We ran HISS on N on O's site in amorphous InGaZnO4 (cooled at 3 K/ps) (at an O site originally bonded to Zn at 1.96 Å, Ga at 2.02 Å, In at 2.19 Å, In at 2.26 Å) (remark: a learned potential made the glass; not checked against measurements, and a related check on crystals missed; one site in one model) and found that its reaction energy of filling the O vacancy (negative if favourable) (from ½N2, charge 0 when empty and -1 when filled, Fermi level at the conduction band minimum) is -1.20 eV and its reaction energy of filling the O vacancy (negative if favourable) (from ½N2, charge +2 when empty and -1 when filled, Fermi level at the conduction band minimum) is -1.14 eV.